* tetragonal YCuC in P4$_{2}$/mmc, No. 131: r2SCAN bulk modulus 125 GPa
* trigonal In$_{4}$Al$_{2}$P$_{5}$As in P3m1, No. 156: SevenNet-0+D3(BJ) (machine-learned potential) bulk modulus 70 GPa
* orthorhombic Ag$_{7}$Ni$_{2}$ in Fmmm, No. 69: PET-OMat-S (machine-learned potential) bulk modulus 101 GPa
* orthorhombic YTiNi in Pnma, No. 62, lattice parameters set to ScTiNi values: r2SCAN bulk modulus 146 GPa